Simulation summary

At the r2SCAN0 level, LuInF6 in No. 225 shows a theoretical minimum vertical gap between the valence and conduction bands of 9.58 eV, a theoretical Eg^SOC of 9.06 eV, a ρ of 4.58 g/cm3 and an energy relative to competing phases of 37 meV/atom.